DFT results

Formula; Symmetry; System; Theory; Density of states within about 0.4 eV of the Fermi level [states/eV per atom]
MgY3Cu8; Cm; Pd substituting for Cu (site 3 of 4), 1 in 24; DFT-r2SCAN; 0.555
cobalt nickel zinc silicide Co3Ni2ZnSi9; C2, no. 5; middle dopant pair; r2SCAN+rVV10; 0.321